Computed values

r²SCAN run on Sc24Rh8CO7 (space group P2/m), no spin finished: E_form = -1.59 eV/atom